Calculated properties

According to r²SCAN+rVV10, K2Sn2Se5 (#15) has a mass-specific isochoric heat capacity at 298 K of 0.305 J/g·K.